We ran r2SCAN on a Ga atom (neighbours O at 1.88, 1.91, 2.06 and 2.08 Å; H at 1.60 Å; nearest metal Ga at 3.05 Å; 1.58 Å from the defect) at an O vacancy holding two H (charge 0; as two H on metals; the missing O was bonded to 3 Ga; nearest metals Ga at 1.6 Å, Ga at 2.1 Å, Ga at 2.8 Å, Ga at 2.9 Å and Zn at 3.3 Å) in amorphous InGaZnO4 (cooled at 3 K/ps) (remark: such values missed their lab check; a learned potential made the glass; includes a lasting rearrangement of the glass) and found that its quadrupole coupling C_Q of ⁷¹Ga is -25.2 MHz and its field-gradient asymmetry η is 0.29.
We ran LAK on r2SCAN geometries on a Ga atom (bonded to 4 O; 3.74 Å from the defect) at an O vacancy holding one H (charge -1; as H on metal; the missing O was bonded to 3 In and 1 Ga; nearest metals Ga at 1.3 Å, In at 1.7 Å, In at 2.6 Å, In at 2.6 Å and In at 3.7 Å) in indium gallium oxide (amorphous, 3 In per 1 Ga) (remark: such values missed their lab check; a learned potential made the glass; metals trap two of the electrons, and in HSE06 such forms are almost never as stable as charge +1) and found that its quadrupole coupling C_Q of ⁷¹Ga is 21.5 MHz.